Formula  Space group  Method  Remark  Formation energy [eV per atom]
monoclinic ZnGeO3  #12  LDA  doubtful: it includes the strain energy of another functional's geometry  -1.9
Lu6In3PN2  C2/m  vdW-DF2  doubtful: it includes the strain energy of another functional's geometry  -0.9
tetragonal In4RhCu  #97  r2SCAN  -  -0.2
triclinic Li3MgSc4Pt4  #2  LDA  doubtful: it includes the strain energy of another functional's geometry  -0.9
cubic NaSrAs  #216  TM  -  -0.8
monoclinic Hf3SnS8  #3  r2SCAN  -  -1.4
tetragonal Sc3Mn2Pd  #123  HSE06  -  -0.4
orthorhombic Mg3Co2Cu  #65  HSE06  -  0.3
monoclinic TaTi3C2  #6  N12  -  -0.7
tetragonal Al4PAsSb2  #115  PBEsol  -  -0.3
hexagonal TiRh2  #194  HSE06  -  -0.9
monoclinic InScY4Sb6  #8  MACE-MPA-0 (machine-learned potential)  -  -0.7
Sn5Ge4Pb3  Cm  HSE06  -  0.2
trigonal Sr2LaFe3O9  #164  HSE06  -  -2.3
rhombohedral ZnAlPSe  #160  RPA@r2SCAN  -  -0.8
hexagonal La2GaSn2Ge  #187  vdW-DF2  doubtful: it includes the strain energy of another functional's geometry  -0.3
La2AlTe  P4/mmm  r2SCAN  -  -1.0
BeGeSb2  I-42d  r2SCAN  -  0.0
cubic MnPd7  #225  PBEsol  not the ground state  -0.1
tetragonal BaAl2Te4  #97  AM05  doubtful: it includes the strain energy of another functional's geometry  -0.8
ScRuNiZn  Pmmm  r2SCAN  -  -0.4
Hf6N2O  P-31m  rMS-RPBEl  -  -1.3
tetragonal Mg6AlSn  #123  r2SCAN  -  -0.1
orthorhombic Sc2FeRuIn2  #38  r2SCAN+rVV10  -  -0.3
rhombohedral Lu2RhNi3  #166  r2SCAN-L  doubtful: it includes the strain energy of another functional's geometry  -0.6
hexagonal CaAuBi  #186  LDA  doubtful: it includes the strain energy of another functional's geometry  -0.8
cubic KZnSb  #216  PBEsol  -  -0.1
monoclinic Ca2HfSnO6  #12  AM05  -  -2.8
ZrCuSiAs-type LaZnAsO  -  SevenNet-0 (machine-learned potential)  -  -1.9
ScPdCoIn  F-43m  PET-OMat-S (machine-learned potential)  -  -0.5
orthorhombic Hf3Se  #63  r2SCAN  -  -0.6
trigonal HfZr2C3  #156  HSE06  -  -0.4